Simulation summary

r²SCANh gives a neutral Cd vacancy in Cd2Zn2PS2Br (P2221) a change in net spin moment caused by a single vacancy of 0.00 Bohr magnetons.
r²SCAN predicts that orthorhombic palladium dioxide (#58) has a shear modulus of elasticity of 93 GPa and a Young modulus of 243 GPa.
r²SCAN predicts that beta-gallium(II) sulfide has a D_calc of 3.74 g/cm3. When GaS (P63/mmc) is measured, the density is 3.86 g/cm³ (298 K).
RPA on RPBE's orbitals, for r²SCAN+rVV10's lowest face predicts that hexagonal tin (#191) has a surface energy in the random phase approximation of 0.59 J m⁻².
r²SCAN gives CsNaLiGaAs2 (Pbcm) a shear modulus of elasticity of 15 GPa and a Young modulus of 37 GPa.
r²SCAN+rVV10 predicts that tetragonal Cd2SiS4 (#82) has a D_calc of 3.99 g/cm3, an energy above the convex hull of competing phases of 19 meV atom⁻¹ and an atomization energy per atom of 3.60 eV per atom.
r²SCAN+rVV10 predicts that trigonal Cs3Al11O18 (#164) has a total magnetic moment per atom of 0.00 μB/atom.
r²SCAN+rVV10 gives tetragonal zinc indium selenide (#82) a total magnetic moment per atom of 0.00 μB/atom.
r²SCAN predicts that KLiNb2O4 (P-3m1) has a B_0 of 159 GPa.
r²SCAN predicts that monoclinic La2RhZn (#11) has a calculated E_gap of 0.00 eV.
RPBE predicts that rhombohedral CuGeSbTe (#160) (pH: 0) (remark: relaxed again to a volume 9% larger than its try's) has a H adsorption potential (RPBE) of -0.82 V and a hydrogen electrosorption valency γ (DFT-RPBE) of 0.80.
HSE06+D3 gives monoclinic AlAsS4 (#14) a calculated smallest valence-to-conduction band separation at the same k-point of 2.81 eV, a calculated band gap with SOC of 2.78 eV, a D_calc of 2.77 g/cm3 and an energy above the convex hull of competing phases of 100 meV atom⁻¹.
HSE predicts that monoclinic Mg3Ga4O9 (#12) has a calculated E_gap of 3.94 eV.
r²SCAN gives monoclinic Dy5Os2O12 (#12) a weight fraction released as O2 in the first step of 0.4 %.
r²SCAN gives triclinic PbGe51 (10-1) (#1) a surface energy σ of 1.01 J m⁻².
r²SCAN predicts that monoclinic Mn5Co3B32 (#10) has a ΔE_f of -0.15 eV per atom.
r²SCAN predicts that tetragonal ThScAl (#139) has a total magnetic moment per atom of 0.00 μB/atom.
r²SCAN (on a learned potential's structures, which DFT didn't relax again where its forces were small, with any size correction from that potential's own relaxations) gives 4H-BaGeO3 (P63/mmc) (ion: Cu, by: interstitial, directions: 1) a lowest energy barrier for long-range migration of interstitial Cu of 2.70 eV.
r²SCAN gives cubic LiY3Zn4 (#229) a B_0 of 58 GPa.
r²SCAN predicts that rhombohedral TlGaO2 (#166) has a volume of 13.1 A^3/atom.
r²SCAN+U predicts that triclinic CuNiAsO4 (#2) has a D_calc of 4.60 g/cm3 and an energy above the convex hull of competing phases of 45 meV atom⁻¹.
r²SCAN predicts that ilmenite NaSbO3 (R-3) has a shear modulus of elasticity of 41.9 GPa and a Young modulus of 108 GPa.
r²SCAN gives cubic LaIrSi (#198) a B_0 of 118 GPa.
r²SCAN gives Y3Ir7Si4 (C2/m) a calculated E_gap of 0.00 eV.
r²SCAN gives the neutral magnesium vacancy in triclinic MgAl3PTe4 (#1) (Mg-rich) a defect formation enthalpy ΔH_f of 3.81 eV.
r²SCANh predicts that Ba12Mn23BeP24 (I222) (remark: the magnetic order is undecided) has a total magnetic moment per atom of 0.08 μB/atom.
OFR2 gives triclinic Hf3TaSi6As2 (#2) a D_calc of 8.73 g/cm3 and a Fermi-level density of states of 0.20 per eV per atom.
r²SCAN+U+rVV10 predicts that tetragonal RbCu3O4 (#123) has a volume of 15.4 A^3/atom.
HSE predicts that BiAsO4 (P21/m) has a calculated E_gap of 4.90 eV.
RPBE predicts that the (100) surface of ZnV2O4 (Fd-3m) has a N adsorption energy (RPBE) of 0.55 eV.
DD-r²SCANH with spin-orbit coupling predicts that monoclinic Rb4NaLi3O4 (#8) has a smallest vertical gap relative to the band gap E_g, both from DD-r2SCANH of 0.00 eV.
r²SCAN predicts that Fe4CoAs2Se2 (Cm) has a total magnetic moment per atom of 1.45 μB/atom.